First-principles data

At the r²SCAN level, Ca3Au4Ga4 (space group No. 71) shows a compression modulus of 77 GPa.
According to r²SCAN, Sc4V2O9 (space group No. 165) has a compression modulus of 196 GPa.
At the LDA level, ordered Ga0.75Al0.25N (space group No. 6) shows a compression modulus of 205 GPa.
According to r2SCAN+rVV10, Bi3SbSe6 (space group No. 8) has a compression modulus of 33 GPa.
According to r2SCAN+U, CaCo2O4 (space group No. 59) has a compression modulus of 164 GPa.
According to r²SCAN, Lu2Ir5B4 (space group No. 69) has a compression modulus of 236 GPa.
According to r²SCAN, RbHfTiN3 (space group No. 63) has a compression modulus of 160 GPa.
According to r²SCAN, ordered Mg0.75Cd0.25S (space group No. 215) has a compression modulus of 60 GPa.
According to r²SCAN, PdAl7Ru8O32 (space group No. 2) has a compression modulus of 235 GPa.
At the r2SCAN+rVV10 level, Cu2MgIn2S5 (space group No. 8) shows a compression modulus of 73 GPa.
At the r²SCAN level, Sc3AlN (space group No. 221) shows a compression modulus of 116 GPa.
At the r²SCAN level, Rh2In3 (space group No. 164) shows a compression modulus of 129 GPa.
According to r²SCAN, CaPd4Au8 (space group No. 139) has a compression modulus of 127 GPa.
According to r2SCAN+rVV10, Mg2CdTeSe2 (space group No. 9) has a compression modulus of 47 GPa.
At the r²SCAN level, AgCuHgSnTe4 (space group No. 82) shows a compression modulus of 45 GPa.
According to r2SCAN+rVV10, TmAgTe2 (space group P-421m) has a compression modulus of 51 GPa.
According to r2SCAN+rVV10, Zr4BN3 (space group No. 221) has a compression modulus of 238 GPa.
At the r²SCAN level, Zr3MnFe8 (space group R3m) shows a compression modulus of 142 GPa.
According to r²SCAN, TiB (space group Cmcm) has a compression modulus of 216 GPa.
According to PBEsol, Ba15Hf16GeO48 (space group No. 160) has a compression modulus of 162 GPa.
At the r²SCAN level, SrAu3Zn2 (space group No. 63) shows a compression modulus of 72 GPa.
According to r2SCAN+rVV10, ScBC (space group No. 194) has a compression modulus of 234 GPa.
According to r²SCAN, antiperovskite Ni3ZnC has a compression modulus of 214 GPa.
At the r2SCAN+rVV10 level, half-Heusler MgNiSb shows a compression modulus of 96 GPa.